scandium gallium aluminum nitride (ScGa4AlN6) (space group P3m1) by r2SCAN meta-GGA (remark: without LO-TO splitting) -> highest phonon wavenumber at q = 0 (without LO–TO splitting) 804 cm-1
NbAsS (space group Immm), -1.5% uniaxial strain along [001] by r2SCAN meta-GGA (remark: without LO-TO splitting) -> highest phonon wavenumber at q = 0 (without LO–TO splitting) 312 cm-1
intermetallic Zr2AgAuZn2 (space group P-6m2), at 7.5 GPa by HISS (remark: without LO-TO splitting) -> highest phonon wavenumber at q = 0 (without LO–TO splitting) 260 cm-1
Ba4N2FI (space group R-3m) by r2SCAN meta-GGA (remark: without LO-TO splitting) -> highest phonon wavenumber at q = 0 (without LO–TO splitting) 409 cm-1
InGaPSb (space group R3m) by r2SCAN meta-GGA (remark: without LO-TO splitting) -> highest phonon wavenumber at q = 0 (without LO–TO splitting) 319 cm-1
LaH2I (space group P-3m1), +5.4% shear strain between [11-20] and [0001] by rVV10 (remark: without LO-TO splitting) -> highest phonon wavenumber at q = 0 (without LO–TO splitting) 1023 cm-1
copper nickel tin antimonide (Cu4Ni2Sn3Sb3) (space group R32), +3% biaxial strain in the (11-20) plane, other dimensions held by DFT (PBEsol) (remark: without LO-TO splitting) -> highest phonon wavenumber at q = 0 (without LO–TO splitting) 209 cm-1
VNbCN (space group I41md) by DFT (PBEsol) (remark: without LO-TO splitting) -> highest phonon wavenumber at q = 0 (without LO–TO splitting) 698 cm-1
lanthanum aluminum tantalum oxide (LaAlTa2O8) (space group P2/m) by DFT (PBEsol) (remark: without LO-TO splitting) -> highest phonon wavenumber at q = 0 (without LO–TO splitting) 811 cm-1
Pb5Se3Te2 (space group Immm), at 4 GPa by MACE-MPA-0 (machine-learned potential) (remark: without LO-TO splitting) -> highest phonon wavenumber at q = 0 (without LO–TO splitting) 171 cm-1
potassium scandium sulfide (KScS2) (space group P-3m1) by DFT (PBEsol) (remark: without LO-TO splitting) -> highest phonon wavenumber at q = 0 (without LO–TO splitting) 339 cm-1
V9Ti2Re (space group Cmmm), +3% biaxial strain in the (010) plane by DFT (PBEsol) (remark: without LO-TO splitting) -> highest phonon wavenumber at q = 0 (without LO–TO splitting) 266 cm-1
scandium zirconium titanium arsenide (ScZrTi2As2) (space group I4mm) by MACE-MPA-0 (machine-learned potential) (remark: without LO-TO splitting) -> highest phonon wavenumber at q = 0 (without LO–TO splitting) 281 cm-1
PdCuO2 (space group C2/m) by MACE-MPA-0 (machine-learned potential) (remark: without LO-TO splitting) -> highest phonon wavenumber at q = 0 (without LO–TO splitting) 550 cm-1
ZrNbRe2 (space group P4/mmm) by DFT-LDA (remark: without LO-TO splitting) -> highest phonon wavenumber at q = 0 (without LO–TO splitting) 288 cm-1
Ag2ZnSiO4 (space group Pc), +1.5% biaxial strain in the (001) plane by DFT (PBEsol) (remark: without LO-TO splitting) -> highest phonon wavenumber at q = 0 (without LO–TO splitting) 893 cm-1
platinum lead bismuth oxide (PtPbBiO6) (space group P312), +1.2% biaxial strain in the (0001) plane by SevenNet-0 (machine-learned potential) (remark: without LO-TO splitting) -> highest phonon wavenumber at q = 0 (without LO–TO splitting) 512 cm-1
strontium magnesium palladium germanide (SrMgPdGe2) (space group I-4m2) by r2SCAN meta-GGA (remark: without LO-TO splitting) -> highest phonon wavenumber at q = 0 (without LO–TO splitting) 282 cm-1
intermetallic ZrTiFe2 (space group P4/mmm) by r2SCAN meta-GGA (remark: without LO-TO splitting) -> highest phonon wavenumber at q = 0 (without LO–TO splitting) 348 cm-1
HfTiGe2O8 (space group Cmmm) by r2SCAN meta-GGA (remark: without LO-TO splitting) -> highest phonon wavenumber at q = 0 (without LO–TO splitting) 828 cm-1
Li2GeMoN4 (space group I-4) by MACE-MPA-0 (machine-learned potential) (remark: without LO-TO splitting) -> highest phonon wavenumber at q = 0 (without LO–TO splitting) 798 cm-1
tantalum silicide (Ta2Si) (space group P-3m1), -2% biaxial strain in the (10-10) plane by MACE-MPA-0 (machine-learned potential) (remark: without LO-TO splitting) -> highest phonon wavenumber at q = 0 (without LO–TO splitting) 389 cm-1
Fe3Ni (space group P63/mmc) by DFT (PBEsol) (remark: not the ground state; doubtful: the run may have ended in a false, metastable or unconverged electronic or spin state; without LO-TO splitting) -> highest phonon wavenumber at q = 0 (without LO–TO splitting) 312 cm-1
intermetallic TiRu2Ni (space group P4/mmm) by r2SCAN meta-GGA (remark: without LO-TO splitting) -> highest phonon wavenumber at q = 0 (without LO–TO splitting) 255 cm-1
CsLiZnF6 (space group P312) by PET-OMat-S (machine-learned potential) (remark: without LO-TO splitting) -> highest phonon wavenumber at q = 0 (without LO–TO splitting) 436 cm-1
titanium nitride (Ti4N) (space group Pm-3m) by DFT (PBEsol) (remark: without LO-TO splitting) -> highest phonon wavenumber at q = 0 (without LO–TO splitting) 619 cm-1
RbTlSe (space group R3m), on the lattice of RbTlS by r2SCAN+D3(BJ)-ATM (remark: without LO-TO splitting) -> highest phonon wavenumber at q = 0 (without LO–TO splitting) 155 cm-1
platinum cobalt oxide (PtCoO2) (space group R-3m) by PET-MAD-S 1.6 (machine-learned potential) (remark: without LO-TO splitting) -> highest phonon wavenumber at q = 0 (without LO–TO splitting) 715 cm-1; vs experiment: highest zone-centre phonon 728 cm⁻¹ (delafossite, A1g, highest of Raman-active modes only, Raman scattering)
Cd2PbSSeTe (space group I4mm) by DFT (PBEsol) (remark: without LO-TO splitting) -> highest phonon wavenumber at q = 0 (without LO–TO splitting) 167 cm-1
intermetallic Pd2Ag2Al (space group I4/mmm), +1.5% shear strain between [100] and [001] by DFT (PBEsol) (remark: without LO-TO splitting) -> highest phonon wavenumber at q = 0 (without LO–TO splitting) 337 cm-1
TaB (space group Cmcm), +1.5% shear strain between [100] and [010] by HSE03 (remark: without LO-TO splitting) -> highest phonon wavenumber at q = 0 (without LO–TO splitting) 604 cm-1
strontium oxide (SrO3) (space group Aea2), +1.5% shear strain between [100] and [010] by DFT (PBEsol) (remark: without LO-TO splitting) -> highest phonon wavenumber at q = 0 (without LO–TO splitting) 916 cm-1